Simulation summary

According to r²SCAN, Cr1 O6 Pb1 Se1 in C2, monoclinic has an E<sub>form</sub> of -1.31 eV per atom. According to r2SCAN+rVV10, Ge1 H4 in P2<sub>1</sub>2<sub>1</sub>2<sub>1</sub>, orthorhombic has an E<sub>form</sub> of 0.10 eV per atom. According to r2SCAN+rVV10, Cs3Sn2I2Br5 in I4/mmm has an E<sub>form</sub> of -1.40 eV per atom. According to r²SCAN, La3 Ni1 Pd2 in P2<sub>1</sub>/m, monoclinic has an E<sub>form</sub> of -0.63 eV per atom. At the r²SCAN level, Al5 Sc2 Zr1 in I4/mmm, tetragonal shows an E<sub>form</sub> of -0.49 eV per atom. According to r2SCAN+rVV10, Cl6 I1 P1 in P-42<sub>1</sub>m, tetragonal has an E<sub>form</sub> of -0.71 eV per atom. At the r2SCAN+rVV10 level, C<sub>2</sub>H<sub>2</sub>F<sub>3</sub>NO in P2<sub>1</sub>2<sub>1</sub>2<sub>1</sub>, orthorhombic shows an E<sub>form</sub> of -1.13 eV per atom. According to r2SCAN+U+rVV10, Br2 Cl1 Ti1 in Amm2, orthorhombic has an E<sub>form</sub> of -1.56 eV per atom.